Simulation summary

La5 P3 Te1 (#8)
functional: DFT-HSE06
D_calc: 5.36 g/cc
E_hull (compound itself excluded from the hull): 52 meV/atom

Ag1 Fe1 Ni1 O5 Sn1 (#36)
functional: r2SCAN+U
bulk modulus B_0: 154 GPa

Cr1 Cu1 Fe1 Pt1 W4 (#2)
functional: DFT-r2SCAN
volume per atom: 14.6 Å3/atom

Ge1 Mn3 Ti2 (#194)
functional: DFT-r2SCAN
remark: the magnetic order is undecided
net magnetization: 0.18 Bohr magnetons per atom